First-principles data

According to HSE, substitutional N at the Al(001)/Ge(001) interface, on the Ge site (1.55×10¹⁴ per cm²) (remark: another sort of site lies lower; an idealized interface; the same calculation in r2SCAN failed its lab check) has a segregation energy (from the interior of Ge) of -3.06 eV and a shift of the electron barrier (doped less clean) of 0.03 eV.